Compound	Symmetry	Case	Functional	Result
WVS₂Se₂	P6̄m2	substitutional antimony impurity at the sulfur site (Sb_S), 1/8 substitution	PBE+D3(BJ)	DOS within ~0.4 eV of E_F 0.425 states/eV per atom; spin polarization near the Fermi level -12.74 %; net spin magnetisation per cell 3.14 μ_B; largest single-site spin moment (m_max) 0.763 μ_B
Sb₂S₂Te	C2/m	-	LDA	V/N 25.3 Å³/atom
HfTiN₂	P4/mmm	-	LDA	DOS within ~0.2 eV of E_F 0.381 states/eV per atom; average v_F 7.805 10⁵ m/s
CoPd	C2/m	-	MEAM (force field)	V/N 12.9 Å³/atom